Sn2Pb3Si3 [Pm]
functional: PBE
energy of mixing from SnSi3 and SnPb3 in the R3m structure: 135.2 meV/atom